Calculated properties

[r²SCAN] orthorhombic ordered BaMg0.5Cd0.5ZnAu2 in C222: volume = 24 Å³/atom